Crystal & Case & Functional & Remark & Result \\
\hline
H-H bond scission in adsorbed H$_{2}$ to give 2 H* on Ru(0001) precovered by 11.8 O nm⁻² & 1.02 nm² cell & rev-vdW-DF2 & not checked against measurements; a stray imaginary mode, so a lower structure may lie near & ΔE of reaction with adsorbates at infinite separation -0.21 eV \\
bond scission of adsorbed C$_{2}$H$_{5}$ that gives C$_{2}$H$_{4}$* and H* on molybdenum (110) & - & optB88-vdW//rev-vdW-DF2 & not checked against measurements & ΔE of reaction with adsorbates at infinite separation -0.51 eV \\
the reaction CH3NC(CH3)(O)NCH3* + O* → CH3NC(CH3)(O)NCH2* + OH* on Co(0001) & - & r2SCAN+rVV10//rev-vdW-DF2 & not checked against measurements & ΔE of reaction with adsorbates at infinite separation -0.18 eV \\
elementary step SiH$_{3}$N(CH$_{3}$)$_{2}$* + * → SiH$_{2}$N(CH$_{3}$)$_{2}$* + H* on tetragonal MoSi$_{2}$(112) with Si termination & - & optB88-vdW//rev-vdW-DF2 & not checked against measurements & ΔE of reaction with adsorbates at infinite separation -0.90 eV \\
Ta(NH)Br$_{2}$* + H* → Ta(NH)Br* + HBr* on the N-terminated ε-TaN(10$\bar{1}$1) surface & - & r2SCAN+rVV10//rev-vdW-DF2 & this method puts whole depositions too far uphill & ΔE of reaction with adsorbates at infinite separation 2.76 eV \\
the reaction CH3CH2OH* → CH3CHOH* + H* on Rh(111) & - & RPBE//rev-vdW-DF2 & not checked against measurements & ΔE of reaction with adsorbates at infinite separation 0.11 eV \\
reaction HCl* → Cl* + H* on Mo/N-terminated β-Mo2N(001) & - & optB88-vdW//rev-vdW-DF2 & not checked against measurements & ΔE of reaction with adsorbates at infinite separation -1.96 eV \\
reaction Ti(N(CH3)2)3(Cp)* → Ti(cyclo[CCHCHCHCH])(N(CH3)2)3* + H* on Si-terminated C54-TiSi2(111) & - & r2SCAN+rVV10//rev-vdW-DF2 & this method puts whole depositions too far uphill; the surface itself rearranges & ΔE of reaction with adsorbates at infinite separation 0.04 eV \\
(111) surface of aluminum carrying 3.6 F per nm² on the terrace & etch step *AlF2 + *F → AlF3(g) (the Al is an adatom, and takes F from the terrace), 1.10 nm² cell & rev-vdW-DF2//r2SCAN+rVV10 & not checked against measurements & reaction energy to the separated products 0.59 eV; reaction energy excluding product desorption -0.45 eV; energy to desorb the gaseous product 1.04 eV; ΔE$_{r}$ to the lowest-energy adsorbed product found -0.82 eV; E$_{des}$ of the product from its lowest-energy adsorbed state found 1.41 eV \\
a-SiO$_{2}$ with an OH site density of 4.1 sites/nm² & reaction [CHO2]* + Hf(NMe2)4 → NMe2* + [CHO2]Hf(NMe2)3 (Hf(NMe2)4 = tetrakis(dimethylamido)hafnium) at a full inhibitor layer of HCOOH (bound by HCOOH + OH* → CHO2* + H2O; 4.1 per nm²), 1.45 nm² cell & r2SCAN+rVV10 & not checked against measurements; one patch of a glass that a learned potential made; the slab has a lower form & reaction energy before product desorption, relative to the separated reactants -1.90 eV; reaction energy from the separated reactants to the separated products -1.14 eV \\
clean W(110) surface & reaction [C4H10O3P]* + Mo(CO)6 → [C4H10O3P]Mo(CO)5* + CO at a full inhibitor layer of butylphosphonic acid (bound by BuPO3H2 → PC4H10O3* + ½ H2; 5.4 per nm²), less one molecule per cell,, 1.48 nm² cell & optB88-vdW//r2SCAN+rVV10 & not checked against measurements; the reference layer relaxed to a lower form; the separated products may be too high & reaction energy from the separated reactants to the separated products 1.43 eV \\
the reaction CHNH2* → CNH2* + H* on Cu(111) & - & r2SCAN+rVV10//rev-vdW-DF2 & not checked against measurements & ΔE of reaction with adsorbates at infinite separation -0.02 eV \\
the reaction SiH3* → SiH2* + H* on Si-terminated Mo3Si(110) & - & r2SCAN+rVV10//rev-vdW-DF2 & not checked against measurements & ΔE of reaction with adsorbates at infinite separation 0.13 eV \\
CH$_{3}$CH(CH$_{3}$)NCHCH$_{3}$* → CH$_{3}$CH(CH$_{3}$)NCCH$_{3}$* + H* on Ni/Si-terminated NiSi(111) & - & RPBE//rev-vdW-DF2 & not checked against measurements & ΔE of reaction with adsorbates at infinite separation -0.27 eV \\
reaction HBr* → Br* + H* on Si-terminated TiSi(210) (axes b < c < a) & - & optB88-vdW//rev-vdW-DF2 & not checked against measurements & ΔE of reaction with adsorbates at infinite separation -1.31 eV \\
β-Si3N4(0001) with 6.0 OH and 6.0 NH per nm² & reaction O-H* + MoO2(acac)2 → O-MoO2(acac)* + Hacac (MoO2(acac)2 = bis(acetylacetonato)dioxomolybdenum), 1.50 nm² cell & rev-vdW-DF2//r2SCAN+rVV10 & not checked against measurements; the slab has a lower form & reaction energy before product desorption, relative to the separated reactants -0.85 eV; reaction energy from the separated reactants to the separated products -0.28 eV; ΔE$_{des}$ (gaseous product) 0.57 eV \\
non-crystalline SiOₓ of composition x = 1.5 (Si$_{44}$O$_{66}$ cell) & reaction Si-Si + H2O → Si-OH + H-Si of one molecule with one Si-Si bond, at one 2.31 Å bond picked as typical, with the attacked Si bonded to 1 O and 3 Si, and the leaving Si to 3 O and 1 Si at angles of 105°, 111° and 116° to the bond & r2SCAN on r2SCAN+rVV10 geometries & the same calculation in r2SCAN+rVV10 missed its lab check on reaction energies; the glass is a bond-switching model & ΔE$_{r}$ with respect to the isolated gas molecule and the empty glass host (exothermic if < 0) -0.15 eV \\
the reaction RuI* → Ru* + I* on Ru/Si-terminated CsCl-type RuSi(110) & - & RPBE//rev-vdW-DF2 & this method puts whole depositions too far uphill & ΔE of reaction with adsorbates at infinite separation 0.33 eV \\
W(CO)$_{2}$(a) → W(CO)(a) + CO(a) at the Si-terminated WSi$_{2}$(112) surface, tetragonal polymorph & - & optB88-vdW//rev-vdW-DF2 & this method puts whole depositions too far uphill & ΔE of reaction with adsorbates at infinite separation 1.35 eV \\
Al(CH$_{2}$CHCH$_{2}$)I* → Al(CH$_{2}$CHCH$_{2}$)* + I* on Al/Rh-terminated RhAl(110) & - & optB88-vdW//rev-vdW-DF2 & this method puts whole depositions too far uphill & ΔE of reaction with adsorbates at infinite separation -0.24 eV \\
Si(111), with one H on each top Si atom & etch step (*Si)3SiCl + Cl2(g) → (*Si)2SiCl2 + *SiCl (Cl2 breaking the Si-Si back bond), 1.15 nm² cell & HSE06-D3(BJ)//r2SCAN+rVV10 with a ωB97M-V cluster correction & not checked against measurements; a ligand bridges two atoms, which the equation doesn't show; other bonds change too & energy of the product relative to the separated reactants -0.41 eV \\
CH$_{2}$NH$_{2}$* dissociation to CH$_{2}$NH* + H* on Si-terminated PtSi(011) (cell axes ordered b < a < c) & - & r2SCAN+rVV10//rev-vdW-DF2 & not checked against measurements & ΔE of reaction with adsorbates at infinite separation -0.56 eV \\
reaction Ti(N(CH3)2)2(NH)* → Ti(N(CH3)2)(NH)* + N(CH3)2* on N/Ti-terminated TiN(100) & - & rev-vdW-DF2 & this method puts whole depositions too far uphill & ΔE of reaction with adsorbates at infinite separation 1.29 eV \\
the reaction Al(CH3CH(CH2)CH3)3Cl* + Ti(CH3)Cl2* → Al(CH3CH(CH2)CH3)2Cl* + Ti(CH3CH(CH2)CH3)(CH3)Cl2* on Al-terminated γ-TiAl(110) & - & r2SCAN+rVV10//rev-vdW-DF2 & this method puts whole depositions too far uphill; the energy of spin polarization is rev-vdW-DF2's; the slab's lower magnetic state isn't used & ΔE of reaction with adsorbates at infinite separation -0.78 eV \\
the reaction ScCp2* → Sc(cyclo[CCHCHCHCH])(Cp)* + H* on Al/Sc-terminated Al3Sc(111) & - & rev-vdW-DF2 & this method puts whole depositions too far uphill & ΔE of reaction with adsorbates at infinite separation -0.42 eV \\
reaction star-C4* → CCC* + C* on Al/Ir-terminated IrAl(110) & star-C4: three bare carbon atoms around a fourth & rev-vdW-DF2 & not checked against measurements & ΔE of reaction with adsorbates at infinite separation -0.65 eV \\
cyclo[CH(SiI$_{3}$)CHCHCHCH]* → cyclo[CH(SiI$_{2}$)CHCHCHCH]* + I* on the Si-terminated (111) surface of NiSi$_{2}$ & - & rev-vdW-DF2 & not checked against measurements & ΔE of reaction with adsorbates at infinite separation -1.00 eV \\
loss of one H atom from adsorbed CH$_{3}$CCH to the surface, forming CH$_{3}$CC* and H*, on Si-terminated Mo$_{5}$Si$_{3}$(110) & - & r2SCAN+rVV10//rev-vdW-DF2 & not checked against measurements & ΔE of reaction with adsorbates at infinite separation 0.38 eV \\
Pt(111) with 8.4 F per nm² on its terrace & etch step *PtF5 + *F → PtF6(g) (the Pt is an adatom, and takes F from the terrace), 1.07 nm² cell & r2SCAN+rVV10 & not checked against measurements; its electronic state is in doubt; the initial surface has a lower form & reaction energy excluding product desorption -0.02 eV; ΔE$_{r}$ to the lowest-energy adsorbed product found -0.44 eV \\
reaction of adsorbed Al(N(CH$_{3}$)$_{2}$) with adsorbed H to form adsorbed Al and adsorbed HN(CH$_{3}$)$_{2}$ on the Al/Co-terminated CoAl(110) surface & - & r2SCAN+rVV10//rev-vdW-DF2 & this method puts whole depositions too far uphill; the slab's lower magnetic state isn't used & ΔE of reaction with adsorbates at infinite separation 1.02 eV \\
a-HfO$_{2}$ with an OH site density of 6.7 sites/nm² & reaction O-H* + HfCp(NMe2)3 → O-Hf(C5H5)(NMe2)2* + HNMe2 (HfCp(NMe2)3 = (cyclopentadienyl)tris(dimethylamido)hafnium) at a full inhibitor layer of butylamine (bound by BuNH2 + OH* → C4H10N* + H2O; 4.2 per nm²), less one molecule per cell,, 1.19 nm² cell & HSE06-D3(BJ)//r2SCAN+rVV10 & not checked against measurements; a surface atom is drawn up, over an unknown barrier; one patch of a glass that a learned potential made & reaction energy before product desorption, relative to the separated reactants -0.05 eV \\
NiCl* → Ni* + Cl* on Ni(111) & - & rev-vdW-DF2 & this method puts whole depositions too far uphill & ΔE of reaction with adsorbates at infinite separation 0.01 eV \\